a substrate-free Hf0.5Zr0.5O2 film 6 cation layers thick, cut parallel to the (001) plane of the monoclinic P21/c crystal (strained -1.5% along both in-plane axes, Hf and Zr on alternating atomic planes, nothing adsorbed) was studied in r²SCAN+rVV10 (remark: not checked against measurements; the k-mesh can miss a band edge), where its electron affinity (from the bulk band edge, face with the higher vacuum level) equals 3.54 eV and its electron affinity (from the bulk band edge, face with the lower vacuum level) equals 3.42 eV. a substrate-free HfO2 film with a thickness of 5 cation layers, cut parallel to the (111) plane of the polar Pca21 crystal (polar axis ∥ c, double-sided H2O adsorption at 4 per 45 Å² per face) was studied in r²SCAN+rVV10 (remark: not checked against measurements; some molecules are loosely bound and turn easily; sensitive to the arrangement of H; the k-mesh can miss a band edge), where its electron affinity (from the bulk band edge, polarization's positive face) equals 0.01 eV and its electron affinity (from the bulk band edge, polarization's negative face) equals 1.77 eV.